Crystal & Space group & System & Functional & Remark & Result & observed \\
\hline
Rh₃Zn₄ & R3̄, no. 148 & - & r²SCAN & - & magnetic moment 0.00 μB/atom & - \\
Ti3TaO2 & P-6m2 & - & r²SCAN & - & formation energy -1.82 eV/atom & - \\
Al14Si3N18 & P3m1 & - & r²SCAN & - & magnetic moment 0.00 μB/atom & - \\
Ba₈Ta₁₅TcO₄₇F & P1, no. 1 & - & r²SCAN & - & formation energy -3.21 eV/atom & - \\
Mg₃Ga₂Te₄O₁₈ & P321, no. 150 & (011̄1) face & r²SCAN & may be polar & surface energy 1.25 J/m2 & - \\
W2C & Pbcn & - & r²SCAN & - & shear modulus 176 GPa; Young's modulus 453 GPa & W2C (phase not stated): Young's modulus = 420 GPa (293 K) \\
Y₂Mg₂NiCuBi₄ & R3m, no. 160 & (011̄5) face, nonmagnetic calculation & r²SCAN+rVV10 & - & surface energy 0.92 J/m2 & - \\
CoNi₂Zn & P4/mmm, no. 123 & - & r²SCAN & - & magnetic moment 0.00 μB/atom & - \\